When an O atom (bonded to 1 In, 1 Ga and 1 Zn; to 1 In, 1 Ga and 2 Zn without the defect; 3.20 Å from the defect) at interstitial H (charge -1; as a hydroxyl; nearest metals In at 2.5 Å, Zn at 2.6 Å, In at 2.8 Å, Zn at 2.8 Å and Zn at 2.8 Å) in low-density a-InGaZnO4 (ρ = 4.75 g/cm³) is calculated with r2SCAN (remark: not checked against measurements; a learned potential made the glass; metals trap two of the electrons, and in HSE06 such forms are almost never as stable as charge +1; includes a lasting rearrangement of the glass; without the cell's charged background, about 0.2 eV higher per unit of positive charge; with the core hole its sign may differ), the initial-state O 1s binding-energy shift (relative to its element's mean in the defect-free film) is 0.02 eV and the initial-state O 1s binding-energy shift (relative to the same atom without the defect) is -0.26 eV. We ran r2SCAN on an O atom (bonded to 2 In and 2 Ga; 3.06 Å from the defect) at interstitial H (charge +1; as a hydroxyl; nearest metals In at 2.5 Å, Ga at 2.7 Å, In at 2.7 Å, In at 2.8 Å and In at 3.1 Å) in amorphous In-Ga-Zn oxide (In:Ga:Zn = 2:1:1) (remark: not checked against measurements; a learned potential made the glass; without the cell's charged background, about 0.2 eV higher per unit of positive charge; with the core hole its sign may differ) and found that its initial-state O 1s binding-energy shift (relative to its element's mean in the defect-free film) is 0.38 eV and its initial-state O 1s binding-energy shift (relative to the same atom without the defect) is 0.09 eV. We ran r2SCAN on an O atom (bonded to 4 Ga; 3.86 Å from the defect) at interstitial H (charge +1; as a hydroxyl; nearest metals Ga at 2.3 Å, Ga at 2.6 Å, Ga at 2.7 Å, Ga at 2.8 Å and Ga at 2.9 Å) in amorphous Ga2O3 (remark: not checked against measurements; a learned potential made the glass; includes a lasting rearrangement of the glass; without the cell's charged background, about 0.2 eV higher per unit of positive charge; with the core hole its sign may differ) and found that its initial-state O 1s binding-energy shift (relative to its element's mean in the defect-free film) is 0.35 eV and its initial-state O 1s binding-energy shift (relative to the same atom without the defect) is -0.06 eV. We ran r2SCAN on an O atom (bonded to 1 In, 1 Ga and 2 Zn; 3.51 Å from the defect) at interstitial H (charge +1; as a hydroxyl; nearest metals Zn at 2.4 Å, Zn at 2.6 Å, Zn at 2.9 Å, In at 2.9 Å and In at 3.4 Å) in amorphous oxide with a metal composition of In:Ga:Zn = 1:1:2 (remark: not checked against measurements; a learned potential made the glass; without the cell's charged background, about 0.2 eV higher per unit of positive charge; with the core hole its sign may differ) and found that its initial-state O 1s binding-energy shift (relative to its element's mean in the defect-free film) is 0.60 eV and its initial-state O 1s binding-energy shift (relative to the same atom without the defect) is 0.47 eV. When an O atom (bonded to 2 In and 1 Ga; 3.99 Å from the defect) at an O vacancy holding one H (charge -1; as H on metal; the missing O was bonded to 3 In and 1 Ga; nearest metals Ga at 1.6 Å, In at 1.7 Å, In at 2.3 Å, In at 2.5 Å and Ga at 3.7 Å) in amorphous In-Ga-Zn oxide (In:Ga:Zn = 3:2:1) is calculated with r2SCAN (remark: not checked against measurements; a learned potential made the glass; it may ionize in a larger cell; metals trap two of the electrons, and in HSE06 such forms are almost never as stable as charge +1; without the cell's charged background, about 0.2 eV higher per unit of positive charge; with the core hole its sign may differ), the initial-state O 1s binding-energy shift (relative to its element's mean in the defect-free film) is 0.58 eV and the initial-state O 1s binding-energy shift (relative to the same atom without the defect) is 0.04 eV. When an O atom (bonded to 1 In, 1 Ga and 2 Zn; 3.32 Å from the defect) at an O vacancy holding two H (charge +2; as one H on metal and a hydroxyl; the missing O was bonded to 1 In and 3 Zn; nearest metals Zn at 1.8 Å, In at 2.0 Å, Zn at 2.4 Å, Zn at 2.4 Å and In at 3.6 Å) in amorphous In-Ga-Zn oxide (In:Ga:Zn = 5:1:6) is calculated with r2SCAN (remark: not checked against measurements; a learned potential made the glass; includes a lasting rearrangement of the glass; without the cell's charged background, about 0.2 eV higher per unit of positive charge; with the core hole its sign may differ), the initial-state O 1s binding-energy shift (relative to its element's mean in the defect-free film) is 0.21 eV and the initial-state O 1s binding-energy shift (relative to the same atom without the defect) is 0.02 eV. When an O atom (bonded to 2 In and 1 Zn; 2.64 Å from the defect) at interstitial H (charge -1; as H on metal; nearest metals Zn at 1.8 Å, In at 1.9 Å, Zn at 3.0 Å, Zn at 3.1 Å and In at 3.2 Å) in amorphous oxide with a metal composition of In:Ga:Zn = 4:2:3 is calculated with r2SCAN (remark: not checked against measurements; a learned potential made the glass; usually not the lowest form at this charge; without the cell's charged background, about 0.2 eV higher per unit of positive charge; with the core hole its sign may differ), the initial-state O 1s binding-energy shift (relative to its element's mean in the defect-free film) is -0.59 eV and the initial-state O 1s binding-energy shift (relative to the same atom without the defect) is -0.26 eV. We ran r2SCAN on an O atom (neighbours In at 2.11 Å (which has 5 O), Ga at 2.12 Å (5 O), Zn at 2.18 Å (5 O), In at 2.24 Å (3 O); 2.36 Å from the defect) at an O vacancy holding one H (charge -1; as H on metal; the missing O was bonded to 2 In, 1 Ga and 1 Zn; nearest metals In at 2.0 Å, In at 2.2 Å, Ga at 2.2 Å, Zn at 2.3 Å and Ga at 3.5 Å) in amorphous In-Ga-Zn oxide (In:Ga:Zn = 1:3:2) (remark: not checked against measurements; a learned potential made the glass; metals trap two of the electrons, and in HSE06 such forms are almost never as stable as charge +1; without the cell's charged background, about 0.2 eV higher per unit of positive charge; with the core hole its sign may differ) and found that its initial-state O 1s binding-energy shift (relative to its element's mean in the defect-free film) is -0.62 eV and its initial-state O 1s binding-energy shift (relative to the same atom without the defect) is -0.41 eV. When an O atom (bonded to 3 Ga; 3.08 Å from the defect) at interstitial H (charge -1; as a hydroxyl; nearest metals Ga at 2.4 Å, Ga at 2.4 Å, Zn at 2.9 Å, Ga at 2.9 Å and Ga at 3.3 Å) in a-GaZnO (Ga:Zn = 5:1) is calculated with r2SCAN (remark: not checked against measurements; a learned potential made the glass; metals trap two of the electrons, and in HSE06 such forms are almost never as stable as charge +1; without the cell's charged background, about 0.2 eV higher per unit of positive charge; with the core hole its sign may differ), the initial-state O 1s binding-energy shift (relative to its element's mean in the defect-free film) is 0.24 eV and the initial-state O 1s binding-energy shift (relative to the same atom without the defect) is 0.45 eV. When an O atom (bonded to 2 In and 1 Ga; 2.72 Å from the defect) at an O vacancy holding one H (charge -1; as H on metal; the missing O was bonded to 2 In and 1 Ga; nearest metals Ga at 1.8 Å, In at 2.2 Å, In at 2.4 Å, Ga at 3.4 Å and Zn at 3.5 Å) in amorphous oxide with a metal composition of In:Ga:Zn = 3:1:2 is calculated with r2SCAN (remark: not checked against measurements; a learned potential made the glass; it may ionize in a larger cell; metals trap two of the electrons, and in HSE06 such forms are almost never as stable as charge +1; without the cell's charged background, about 0.2 eV higher per unit of positive charge; with the core hole its sign may differ), the initial-state O 1s binding-energy shift (relative to its element's mean in the defect-free film) is -0.36 eV and the initial-state O 1s binding-energy shift (relative to the same atom without the defect) is 0.09 eV. When an O atom (bonded to 3 In and 1 Ga; 2.97 Å from the defect) at an O vacancy (charge 0; the missing O was bonded to 4 In; nearest metals In at 1.7 Å, In at 2.3 Å, In at 2.6 Å, In at 2.7 Å and Ga at 3.4 Å) in amorphous oxide with a metal composition of In:Ga:Zn = 10:1:1 is calculated with r2SCAN (remark: not checked against measurements; a learned potential made the glass; it may ionize in a larger cell; with the core hole its sign may differ), the initial-state O 1s binding-energy shift (relative to its element's mean in the defect-free film) is 0.08 eV and the initial-state O 1s binding-energy shift (relative to the same atom without the defect) is 0.03 eV. When an O atom (neighbours Ga at 1.83 Å (which has 4 O), Ga at 1.86 Å (5 O), In at 2.13 Å (5 O)) in amorphous oxide with a metal composition of In:Ga:Zn = 1:2:1 (melt-quench model no. 3, without defects) is calculated with r2SCAN (remark: not checked against measurements; a learned potential made the glass), the initial-state O 1s binding-energy shift (relative to its element's mean in the defect-free film) is 0.28 eV. We ran r2SCAN on an O atom (bonded to 1 In and 2 Ga; 2.88 Å from the defect) at an O vacancy holding two H (charge 0; as two H on metals; the missing O was bonded to 1 In and 2 Ga; nearest metals Ga at 2.1 Å, Ga at 2.4 Å, In at 2.5 Å, Ga at 2.9 Å and Ga at 3.3 Å) in amorphous oxide with a metal composition of In:Ga:Zn = 1:4:1 (remark: not checked against measurements; a learned potential made the glass; with the core hole its sign may differ) and found that its initial-state O 1s binding-energy shift (relative to its element's mean in the defect-free film) is -0.30 eV and its initial-state O 1s binding-energy shift (relative to the same atom without the defect) is 0.15 eV. When an O atom (bonded to 3 In and 1 Ga; 2.99 Å from the defect) at an O vacancy holding one H (charge -1; as H on metal; the missing O was bonded to 1 In, 1 Ga and 1 Zn; nearest metals Ga at 1.9 Å, Zn at 1.9 Å, In at 2.2 Å, In at 3.5 Å and Ga at 3.5 Å) in amorphous oxide with a metal composition of In:Ga:Zn = 2:1:2 is calculated with r2SCAN (remark: not checked against measurements; a learned potential made the glass; it may ionize in a larger cell; metals trap two of the electrons, and in HSE06 such forms are almost never as stable as charge +1; without the cell's charged background, about 0.2 eV higher per unit of positive charge; with the core hole its sign may differ), the initial-state O 1s binding-energy shift (relative to its element's mean in the defect-free film) is -0.14 eV and the initial-state O 1s binding-energy shift (relative to the same atom without the defect) is -0.31 eV. We ran r2SCAN on an O atom (bonded to 4 Ga; 3.88 Å from the defect) at an O vacancy holding one H (charge +1; as H on metal; the missing O was bonded to 3 Ga; nearest metals Ga at 1.9 Å, Ga at 2.1 Å, Ga at 2.3 Å, In at 3.0 Å and Ga at 3.4 Å) in a-InGaO (In:Ga = 1:5) (remark: not checked against measurements; a learned potential made the glass; without the cell's charged background, about 0.2 eV higher per unit of positive charge; with the core hole its sign may differ) and found that its initial-state O 1s binding-energy shift (relative to its element's mean in the defect-free film) is 0.39 eV and its initial-state O 1s binding-energy shift (relative to the same atom without the defect) is 0.28 eV. When an O atom (bonded to 2 Ga and 1 Zn; 3.46 Å from the defect) at an O vacancy holding two H (charge +2; as one H on metal and a hydroxyl; the missing O was bonded to 1 Ga and 3 Zn; nearest metals Ga at 1.8 Å, Zn at 2.1 Å, Zn at 2.3 Å, Zn at 2.8 Å and Zn at 3.3 Å) in amorphous In-Ga-Zn oxide (In:Ga:Zn = 1:3:6) is calculated with r2SCAN (remark: not checked against measurements; a learned potential made the glass; the structure isn't a minimum in HSE06; without the cell's charged background, about 0.2 eV higher per unit of positive charge; with the core hole its sign may differ), the initial-state O 1s binding-energy shift (relative to its element's mean in the defect-free film) is -0.01 eV and the initial-state O 1s binding-energy shift (relative to the same atom without the defect) is 0.06 eV.